Calculated properties

Sr2PbO4-type dicadmium stannate by r2SCAN+rVV10 with independent particles and HSE06's gap, at long wavelengths -> long-wave birefringence by independent particles 0.017, long-wave refractive index by independent particles 2.07